First-principles data

| compound | system | functional | remark | share of the named motion in the band [%] |
|---|---|---|---|---|
| a-SiO2 surface at a coverage of 4.1 OH/nm² | band of the antisymmetric deformation of CH3 bonded to N (mixed with the antisymmetric deformation of CH3 bonded to C; scissor of CH2 bonded to C and N; 4 modes per cell) at the reacting site before the step (O)2Hf(NEtMe)2* + H2O → (O)2Hf(NEtMe)(OH)* + HNEtMe (earlier: Hf(NEtMe)4 binds at O-H and loses NEtMe as HNEtMe, then the grafted group loses NEtMe as HNEtMe to another O-H), cell covering 1.5 square nanometres | r2SCAN+rVV10 | one small patch, and a learned potential made the glass | 56 |
| hydroxylated m-HfO2(-111) surface (OH coverage: 2.3 nm⁻² terminal, 2.3 nm⁻² bridging) | band of the bend of OH bonded to two Hf (the 3rd highest in wavenumber of 4 such; one mode per cell) at the reacting site after the step O-H* + O-Hf(OH)3* → (O)2Hf(OH)2* + H2O (earlier: HfCl4 binds at O-H and loses Cl as HCl, then H2O replaces the grafted group's Cl with OH, releasing HCl (three times)), cell covering 1.3 square nanometres | r2SCAN+rVV10 | the product may have lower forms | 74 |
| hydroxylated α-Al2O3(0001) slab bearing 15.3 bridging OH per square nanometer of surface | band of the twist of CH2 bonded to C and Ru (mixed with the rock of CH3 bonded to C; rock of CH2 bonded to C and Ru; one mode per cell) at the reacting site after the step Ru(dmbd)(CO)3 → Ru(dmbd)(CO)2* + CO (dmbd = 2,3-dimethylbutadiene), cell covering 1.4 square nanometres | r2SCAN+rVV10 | the product may have lower forms | 34 |
| hydroxylated monoclinic ZrO2(-111) (bridging OH density 4.5 nm⁻²) | band of the Hf-O stretch of O bonded to Hf and three Zr (mixed with the Zr-O stretch of O bonded to Hf and three Zr; Hf-O stretch of OH bonded to Hf and two Zr; one mode per cell) at the reacting site after the step O-HfCl3* + H2O → O-HfCl2(OH)* + HCl (earlier: HfCl4 binds at O-H and loses Cl as HCl), cell covering 1.3 square nanometres | r2SCAN+rVV10 | the product may have lower forms; less sure, as it couples to atoms that were held | 28 |